Simulation summary

Experiment gives Si (phase not stated) a density of 2.33 g/cm³ (p+ diffused layer) and a cohesive energy of 108 kcal/mol (heat of atomization at 298 K). With r²SCAN, we obtain for type-II clathrate Si (space group Fd-3m) a density of 2.01 g/cm³, an energy above competing phases of 83 meV/atom and a cohesive energy of 4.59 eV/atom.
When In2Te3 (cubic, F-43m) is measured, the density is 5.75 g/cm³ (298 K). Calculations on Bi2Te3-type indium sesquitelluride (space group No. 166) with rev-vdW-DF2 yield a density of 6.61 g/cm³, an energy above competing phases of 24 meV/atom and a states at Fermi level of 0.25 per eV per atom.
Calculations on AgGeTe3 (space group R3m) with r2SCAN+D4 yield a density of 7.19 g/cm³ and a states at Fermi level of 0.527 per eV per atom.
Calculations on NiSc₄N₄H (space group No. 139) with r²SCAN yield a density of 4.62 g/cm³, an energy above competing phases of 90 meV/atom, a cohesive energy of 5.88 eV/atom and a states at Fermi level of 0.04 per eV per atom.
When NaNO3 (R-3c) is measured, the density is 2260 kg/m³ (solid) and the cohesive energy is 1795.4 kJ/mol (298 K). Calculations on nitratine (nitrate of soda) with r²SCAN yield a density of 2.33 g/cm³, an energy above competing phases of -252 meV/atom and a cohesive energy of 3.86 eV/atom.
With r²SCAN, we obtain for ScCo2In (space group Pmma) a density of 6.96 g/cm³, an energy above competing phases of 4 meV/atom, a cohesive energy of 4.25 eV/atom and a states at Fermi level of 0.54 per eV per atom.
With r2SCAN+rVV10, we obtain for Fe₃RuS₈ (space group No. 10) a density of 5.24 g/cm³, an energy above competing phases of 22 meV/atom and a cohesive energy of 4.43 eV/atom.
Calculations on ZnGe(BO₃)₂ (space group No. 148) with r²SCAN yield a density of 4.86 g/cm³, an energy above competing phases of 29 meV/atom and a cohesive energy of 5.64 eV/atom.